Simulation summary

HSE06 with spin–orbit coupling predicts that holes in Ca2Ge3O8 (space group C2/m) has a Seebeck coefficient (1e+18 cm⁻³ doping, 300 K) of 778 uV/K, a Seebeck coefficient (1e+19 cm⁻³ doping, 300 K) of 580 uV/K, a Seebeck coefficient (1e+20 cm⁻³ doping, 300 K) of 382 uV/K and a Seebeck coefficient (1e+21 cm⁻³ doping, 300 K) of 185 uV/K.

r²SCAN with spin–orbit coupling predicts that hole-type charge carriers in hexagonal Rb3Sb (remark: The undoped crystal's own electrons and holes change the coefficient by 10 μV/K or more up to 10¹⁹ per cm³ at 600 K and up to 10²⁰ at 900 K, and the second set's often at heavier doping and lower temperature too. Those values, of which some even have their sign reversed, hang on the gap, and on giving electrons and holes the same relaxation time. r2SCAN usually makes a gap too narrow. HSE06 gives these bands a gap of 0.59 eV) has a Seebeck coefficient (1e+18 cm⁻³ doping, 300 K) of 753 uV/K, a Seebeck coefficient (1e+19 cm⁻³ doping, 300 K) of 556 uV/K, a Seebeck coefficient (1e+20 cm⁻³ doping, 300 K) of 359 uV/K and a Seebeck coefficient (1e+21 cm⁻³ doping, 300 K) of 165 uV/K.

r²SCAN with spin–orbit coupling gives hole-type charge carriers in Na2S4O6·2H2O (space group C2) a Seebeck coefficient (1e+18 cm⁻³ doping, 300 K) of 703 uV/K, a Seebeck coefficient (1e+19 cm⁻³ doping, 300 K) of 504 uV/K, a Seebeck coefficient (1e+20 cm⁻³ doping, 300 K) of 305 uV/K and a Seebeck coefficient (1e+21 cm⁻³ doping, 300 K) of 102 uV/K.

r²SCAN with spin–orbit coupling gives hole-type charge carriers in Ba3B2N4 (space group P212121) (remark: The holes are so heavy that they may hop rather than move in bands, which the calculation assumes) a Seebeck coefficient (1e+18 cm⁻³ doping, 300 K) of 753 uV/K, a Seebeck coefficient (1e+19 cm⁻³ doping, 300 K) of 555 uV/K, a Seebeck coefficient (1e+20 cm⁻³ doping, 300 K) of 357 uV/K and a Seebeck coefficient (1e+21 cm⁻³ doping, 300 K) of 160 uV/K.

HSE06 with spin–orbit coupling predicts that n-type carriers in Sr2GaGeP (space group P21/m) has a Seebeck coefficient (1e+18 cm⁻³ doping, 300 K) of -542 uV/K, a Seebeck coefficient (1e+19 cm⁻³ doping, 300 K) of -346 uV/K, a Seebeck coefficient (1e+20 cm⁻³ doping, 300 K) of -164 uV/K and a Seebeck coefficient (1e+21 cm⁻³ doping, 300 K) of -40 uV/K.

r²SCAN with spin–orbit coupling gives n-type carriers in Na2HPO3 (space group P21/c) a Seebeck coefficient (1e+18 cm⁻³ doping, 300 K) of -603 uV/K, a Seebeck coefficient (1e+19 cm⁻³ doping, 300 K) of -405 uV/K, a Seebeck coefficient (1e+20 cm⁻³ doping, 300 K) of -212 uV/K and a Seebeck coefficient (1e+21 cm⁻³ doping, 300 K) of -55 uV/K.

r²SCAN with spin–orbit coupling predicts that n-type carriers in CaBiGaB2O7 (space group Cmm2) has a Seebeck coefficient (1e+18 cm⁻³ doping, 300 K) of -576 uV/K, a Seebeck coefficient (1e+19 cm⁻³ doping, 300 K) of -380 uV/K, a Seebeck coefficient (1e+20 cm⁻³ doping, 300 K) of -201 uV/K and a Seebeck coefficient (1e+21 cm⁻³ doping, 300 K) of -84 uV/K.

HSE06 with spin–orbit coupling predicts that electrons in Ba2CaGa2As4 (space group C2/m) has a Seebeck coefficient (1e+18 cm⁻³ doping, 300 K) of -422 uV/K, a Seebeck coefficient (1e+19 cm⁻³ doping, 300 K) of -236 uV/K, a Seebeck coefficient (1e+20 cm⁻³ doping, 300 K) of -108 uV/K and a Seebeck coefficient (1e+21 cm⁻³ doping, 300 K) of -11 uV/K.

HSE06 with spin–orbit coupling gives n-type carriers in Ir6Sn5B2 (space group P-62m) a Seebeck coefficient (1e+18 cm⁻³ doping, 300 K) of -1 uV/K, a Seebeck coefficient (1e+19 cm⁻³ doping, 300 K) of -1 uV/K, a Seebeck coefficient (1e+20 cm⁻³ doping, 300 K) of -2 uV/K and a Seebeck coefficient (1e+21 cm⁻³ doping, 300 K) of -2 uV/K.

r²SCAN with spin–orbit coupling predicts that hole-type charge carriers in ScIn(BO3)2 (space group R-3) has a Seebeck coefficient (1e+18 cm⁻³ doping, 300 K) of 681 uV/K, a Seebeck coefficient (1e+19 cm⁻³ doping, 300 K) of 483 uV/K, a Seebeck coefficient (1e+20 cm⁻³ doping, 300 K) of 288 uV/K and a Seebeck coefficient (1e+21 cm⁻³ doping, 300 K) of 119 uV/K.

r²SCAN with spin–orbit coupling predicts that n-type carriers in NaTa3N5 (space group Cmcm) (remark: The undoped crystal's own electrons and holes change the coefficient by 10 μV/K or more up to 10²¹ per cm³ at 300 K, up to 10²¹ at 600 K and up to 10²¹ at 900 K, and the second set's often at heavier doping and lower temperature too. Those values, of which some even have their sign reversed, hang on the overlap, and on giving electrons and holes the same relaxation time. r2SCAN can close a real gap. HSE06 gives these bands no gap) has a Seebeck coefficient (1e+18 cm⁻³ doping, 300 K) of 6 uV/K, a Seebeck coefficient (1e+19 cm⁻³ doping, 300 K) of 6 uV/K, a Seebeck coefficient (1e+20 cm⁻³ doping, 300 K) of 6 uV/K and a Seebeck coefficient (1e+21 cm⁻³ doping, 300 K) of 9 uV/K.

HSE06 with spin–orbit coupling predicts that hole-type charge carriers in Rb2Au3Tl (space group Pmma) has a Seebeck coefficient (1e+18 cm⁻³ doping, 300 K) of -4 uV/K, a Seebeck coefficient (1e+19 cm⁻³ doping, 300 K) of -3 uV/K, a Seebeck coefficient (1e+20 cm⁻³ doping, 300 K) of -2 uV/K and a Seebeck coefficient (1e+21 cm⁻³ doping, 300 K) of 4 uV/K.

r²SCAN with spin–orbit coupling gives n-type carriers in HfGeTe4 (space group Cmc21) (remark: The undoped crystal's own electrons and holes change the coefficient by 10 μV/K or more up to 10¹⁸ per cm³ at 600 K and up to 10¹⁹ at 900 K, and the second set's often at heavier doping and lower temperature too. Those values hang on the gap, and on giving electrons and holes the same relaxation time. r2SCAN usually makes a gap too narrow. HSE06 gives these bands a gap of 0.64 eV) a Seebeck coefficient (1e+18 cm⁻³ doping, 300 K) of -468 uV/K, a Seebeck coefficient (1e+19 cm⁻³ doping, 300 K) of -278 uV/K, a Seebeck coefficient (1e+20 cm⁻³ doping, 300 K) of -127 uV/K and a Seebeck coefficient (1e+21 cm⁻³ doping, 300 K) of -33 uV/K.

r²SCAN with spin–orbit coupling predicts that hole-type charge carriers in PdV2O6 (space group C2/c) (remark: The undoped crystal's own electrons and holes change the coefficient by 10 μV/K or more up to 10¹⁸ per cm³ at 600 K and up to 10¹⁹ at 900 K, and the second set's often at heavier doping and lower temperature too. Those values hang on the gap, and on giving electrons and holes the same relaxation time. r2SCAN usually makes a gap too narrow. HSE06 gives these bands a gap of 1.99 eV) has a Seebeck coefficient (1e+18 cm⁻³ doping, 300 K) of 602 uV/K, a Seebeck coefficient (1e+19 cm⁻³ doping, 300 K) of 404 uV/K, a Seebeck coefficient (1e+20 cm⁻³ doping, 300 K) of 214 uV/K and a Seebeck coefficient (1e+21 cm⁻³ doping, 300 K) of 73 uV/K.

r²SCAN with spin–orbit coupling gives hole-type charge carriers in witherite (BaCO3) a Seebeck coefficient (1e+18 cm⁻³ doping, 300 K) of 720 uV/K, a Seebeck coefficient (1e+19 cm⁻³ doping, 300 K) of 521 uV/K, a Seebeck coefficient (1e+20 cm⁻³ doping, 300 K) of 324 uV/K and a Seebeck coefficient (1e+21 cm⁻³ doping, 300 K) of 135 uV/K.

r²SCAN with spin–orbit coupling predicts that hole-type charge carriers in Ca2Ta2O7 (space group Cmc21) has a Seebeck coefficient (1e+18 cm⁻³ doping, 300 K) of 684 uV/K, a Seebeck coefficient (1e+19 cm⁻³ doping, 300 K) of 486 uV/K, a Seebeck coefficient (1e+20 cm⁻³ doping, 300 K) of 291 uV/K and a Seebeck coefficient (1e+21 cm⁻³ doping, 300 K) of 110 uV/K.

r²SCAN with spin–orbit coupling gives hole-type charge carriers in Li5SbO5 (space group C2/m) a Seebeck coefficient (1e+18 cm⁻³ doping, 300 K) of 710 uV/K, a Seebeck coefficient (1e+19 cm⁻³ doping, 300 K) of 513 uV/K, a Seebeck coefficient (1e+20 cm⁻³ doping, 300 K) of 325 uV/K and a Seebeck coefficient (1e+21 cm⁻³ doping, 300 K) of 174 uV/K.

HSE06 with spin–orbit coupling predicts that hole-type charge carriers in CsSn2Br5 (space group I4/mcm) has a Seebeck coefficient (1e+18 cm⁻³ doping, 300 K) of 697 uV/K, a Seebeck coefficient (1e+19 cm⁻³ doping, 300 K) of 499 uV/K, a Seebeck coefficient (1e+20 cm⁻³ doping, 300 K) of 303 uV/K and a Seebeck coefficient (1e+21 cm⁻³ doping, 300 K) of 123 uV/K.

r²SCAN with spin–orbit coupling predicts that hole-type charge carriers in podlesnoite (BaCa2(CO3)2F2) has a Seebeck coefficient (1e+18 cm⁻³ doping, 300 K) of 720 uV/K, a Seebeck coefficient (1e+19 cm⁻³ doping, 300 K) of 522 uV/K, a Seebeck coefficient (1e+20 cm⁻³ doping, 300 K) of 326 uV/K and a Seebeck coefficient (1e+21 cm⁻³ doping, 300 K) of 142 uV/K.

HSE06 with spin–orbit coupling predicts that n-type carriers in Rb2GeSe3 (space group C2/m) has a Seebeck coefficient (1e+18 cm⁻³ doping, 300 K) of -498 uV/K, a Seebeck coefficient (1e+19 cm⁻³ doping, 300 K) of -302 uV/K, a Seebeck coefficient (1e+20 cm⁻³ doping, 300 K) of -129 uV/K and a Seebeck coefficient (1e+21 cm⁻³ doping, 300 K) of -36 uV/K.

HSE06 with spin–orbit coupling predicts that hole-type charge carriers in Zn(N3)2 (space group C2) has a Seebeck coefficient (1e+18 cm⁻³ doping, 300 K) of 587 uV/K, a Seebeck coefficient (1e+19 cm⁻³ doping, 300 K) of 390 uV/K, a Seebeck coefficient (1e+20 cm⁻³ doping, 300 K) of 204 uV/K and a Seebeck coefficient (1e+21 cm⁻³ doping, 300 K) of 82 uV/K.

r²SCAN with spin–orbit coupling gives hole-type charge carriers in hexagonal Rb3Bi (space group P63/mmc) (remark: The undoped crystal's own electrons and holes change the coefficient by 10 μV/K or more up to 10²⁰ per cm³ at 300 K, up to 10²¹ at 600 K and up to 10²¹ at 900 K, and the second set's often at heavier doping and lower temperature too. Those values, of which some even have their sign reversed, hang on the overlap, and on giving electrons and holes the same relaxation time. r2SCAN can close a real gap. HSE06 gives these bands no gap) a Seebeck coefficient (1e+18 cm⁻³ doping, 300 K) of -50 uV/K, a Seebeck coefficient (1e+19 cm⁻³ doping, 300 K) of -33 uV/K, a Seebeck coefficient (1e+20 cm⁻³ doping, 300 K) of 126 uV/K and a Seebeck coefficient (1e+21 cm⁻³ doping, 300 K) of 149 uV/K.

r²SCAN with spin–orbit coupling gives holes in La2PdS3 (space group C2/c) a Seebeck coefficient (1e+18 cm⁻³ doping, 300 K) of 596 uV/K, a Seebeck coefficient (1e+19 cm⁻³ doping, 300 K) of 399 uV/K, a Seebeck coefficient (1e+20 cm⁻³ doping, 300 K) of 207 uV/K and a Seebeck coefficient (1e+21 cm⁻³ doping, 300 K) of 42 uV/K.

HSE06 with spin–orbit coupling predicts that n-type carriers in YCu2ScO2Se2 (space group P4mm) has a Seebeck coefficient (1e+18 cm⁻³ doping, 300 K) of -560 uV/K, a Seebeck coefficient (1e+19 cm⁻³ doping, 300 K) of -362 uV/K, a Seebeck coefficient (1e+20 cm⁻³ doping, 300 K) of -170 uV/K and a Seebeck coefficient (1e+21 cm⁻³ doping, 300 K) of -42 uV/K.